Calculated properties

According to r2SCAN, Be<sub>2</sub>Cd<sub>3</sub>SSe<sub>4</sub> (space group I-4m2, #119) has a lowest optical phonon at the zone centre (negative if imaginary) of 26.28 cm⁻¹. At the PBEsol level, NiAu2Sn4 (space group R-3m) shows a lowest optical phonon at the zone centre (negative if imaginary) of 37.75 cm⁻¹.